First-principles data

crystal  symmetry  case  method  remark  result
Ba2 P1  Fm-3m  -  HISS+SOC  -  density of electronic states g(E) within roughly 0.2 eV on either side of the Fermi level 0.472 states/eV per atom; Fermi-surface average of v<sub>F</sub> 4.857 10⁵ m/s; Hill-averaged shear modulus G<sub>H</sub> 14.56 GPa; E<sub>Hill</sub> 37.96 GPa; second-order elastic constant C<sub>11</sub> 66.42 GPa; second-order elastic constant C<sub>12</sub> 15.07 GPa
A15 vanadium-gallium  Pm-3n  (001) plane strained biaxially by +3%  PBEsol  -  density of electronic states g(E) within roughly 0.2 eV on either side of the Fermi level 1.514 states/eV per atom; direction-averaged in-plane stress σ<sub>ip</sub> (positive for tension) 6.256 GPa
Cu1 Mg4 Pd1  I422  -  BEEF-vdW  doubtful  density of electronic states g(E) within roughly 0.2 eV on either side of the Fermi level 0.447 states/eV per atom
Mo5 Pt2 Ta1  P-4m2  -  PBEsol  -  density of electronic states g(E) within roughly 0.2 eV on either side of the Fermi level 1.101 states/eV per atom; Hill-averaged shear modulus G<sub>H</sub> 97.97 GPa; E<sub>Hill</sub> 262.6 GPa; second-order elastic constant C<sub>11</sub> 519.1 GPa; second-order elastic constant C<sub>12</sub> 167.3 GPa; second-order elastic constant C<sub>13</sub> 158.3 GPa